Simulation summary

SrGaSi (P-6m2), (11-20) surface, 4.2 Å film by HSE06 (remark: doubtful: it includes the strain energy of another functional's geometry) → γ_surf 0.9 J/m^2